formula, space group, case, theory, N(E) within ~0.4 eV of EF [states/eV per atom]
Pd5GaP, "P4/mmm, tetragonal", "zinc at the gallium position (Zn_Ga), substituted fraction x = 1/4", BEEF-vdW, 0.242